ordered TiSn₀.₅Si₁.₅ (No. 59) was studied in r2SCAN meta-GGA, where its E_form equals -0.32 eV/atom.
Heusler Rh₂MnAl was studied in r²SCAN, from the optical spectrum, where its plasma frequency of the Drude term equals 4.21 eV.
MgSnP₂ (No. 122) was studied in HSE06 with spin-orbit coupling where it matters, averaged at 300 K, over all directions, where its ⟨mh*⟩ (HSE06) equals 0.61 m_e.
NbMo₆(112̄0) surface (No. 166) was studied in r2SCAN meta-GGA, where its E_surf equals 2.96 J/m2.
Within r2SCAN meta-GGA, BaAuZn (No. 194) is found to have a lowest intraband plasma frequency over all polarization directions of 4.45 eV, a largest plasma energy ħω_p along any direction of 4.97 eV, an electron mean free path–resistivity product λρ_0 of 14.6 10⁻¹⁶ Ω m², a resistivity × electron MFP, best axis of 14.4 10⁻¹⁶ Ω m², a ρ0λ along the worst transport axis of 14.8 10⁻¹⁶ Ω m² and a r.m.s. velocity on the Fermi surface of 6.15 10⁵ m/s.
The (0001) surface of RhTi3S6 (R-3) was studied in r2SCAN meta-GGA, where its WF equals 4.90 eV.
Fe4Co5 (I4/mmm) was studied in r2SCAN meta-GGA, where its shear modulus μ equals 111 GPa and its Young's modulus E equals 281 GPa.
Within r²SCAN, from the Fermi surface, Sc2SiAs (Cmcm) is found to have a ⟨ωp⟩ of 2.86 eV.
Sr2Si5N8 (Pmn21) was studied in r2SCAN meta-GGA, where its bulk elastic modulus equals 169 GPa.
Within MPB, on r²SCAN+rVV10 with the gap of HSE06, RbCdGeAs₂ (No. 2) (remark: the shortest wavelength that was tried) is found to have a minimum wavelength for anomalous GVD in a waveguide of 1023 nm.
(N₂Se₂S)(CF₃SO₃) (No. 14) was studied in HSE06+D3, where its E_form equals -0.69 eV/atom.
ZnMnAl₄S₈ (No. 81) was studied in r²SCAN+rVV10, where its mean atomic volume equals 20.9 Å³/atom.
Within r²SCAN+U, perovskite dysprosium chromite is found to have an E_form of -3.26 eV/atom.
K₂Ba₂O₃ (No. 166) was studied in r2SCAN meta-GGA, where its mean atomic volume equals 21.4 Å³/atom.
Within r2SCAN meta-GGA, LiCu₂PS₄ (No. 121) is found to have an a-axis lattice thermal conductivity at room temperature (r2SCAN, phonon BTE) of 4.79 W/m·K, a lattice thermal conductivity along the b axis at room temperature (BTE, r2SCAN) of 4.79 W/m·K, a lattice thermal conductivity along the c axis at room temperature (BTE, r2SCAN) of 5.36 W/m·K, a phonon MFP at 50% of cumulative κL at room temperature from the Boltzmann transport equation with r2SCAN of 93.9 nm, a r2SCAN-BTE orientationally averaged lattice thermal conductivity at room temperature in the isotopically pure limit of 5.01 W/m·K and a proportion of heat-carrying phonon scattering due to four-phonon interactions in an r2SCAN BTE calculation at room temperature of 14.2 %.
Within Boltzmann equation in r²SCAN+U, Mn₅VO₈ (No. 2) is found to have a κC/(κP + κC) at room temperature (r2SCAN+U phonon BTE) of 17.72 % and a mean phonon Γ/ω at room temperature (r2SCAN+U BTE) of 3.22 %.